{"formula": "TaWSe2Te2", "sg": "P3m1", "case": "As_Se defect (site 2 of 4), 1 out of 12", "xc": "TM", "density of states within about 0.4 eV of the Fermi energy [states/eV per atom]": 0.411}
{"formula": "Ba4SrCa2", "sg": "R-3m", "xc": "HSE06", "density of states within about 0.4 eV of the Fermi energy [states/eV per atom]": 1.160, "Voigt–Reuss–Hill shear modulus [GPa]": 6.69, "VRH-averaged elastic modulus E [GPa]": 16.56, "C11 [GPa]": 23.54, "C12 [GPa]": 5.31, "C13 [GPa]": 2.25}
{"formula": "MoAl5", "sg": "C2/c", "case": "Ag_Al defect (next to 10 Al and 2 Mo), 1 out of 30", "xc": "r²SCAN+D3(BJ)-ATM", "density of states within about 0.4 eV of the Fermi energy [states/eV per atom]": 0.191}
{"formula": "ordered Hf0.25Ti0.75N", "sg": "C2/m", "case": "W_Ti defect (site 2 of 3), 1 out of 18", "xc": "r2SCAN", "density of states within about 0.4 eV of the Fermi energy [states/eV per atom]": 0.388}
{"formula": "BaMgCu2", "sg": "R-3m", "xc": "r2SCAN", "density of states within about 0.4 eV of the Fermi energy [states/eV per atom]": 0.513}
{"formula": "BaPtAuAs2", "sg": "Cmme", "xc": "r²SCAN+SOC", "density of states within about 0.4 eV of the Fermi energy [states/eV per atom]": 0.296}
{"formula": "Mo2SiGe3", "sg": "Cm", "case": "neutral Si vacancy, 36-atom cell", "xc": "GAM", "density of states within about 0.4 eV of the Fermi energy [states/eV per atom]": 0.381}
{"formula": "Ta5Si3", "sg": "Fmmm", "case": "Bi substituting for Si (9-fold site), 1 in 12", "xc": "r2SCAN", "density of states within about 0.4 eV of the Fermi energy [states/eV per atom]": 0.386}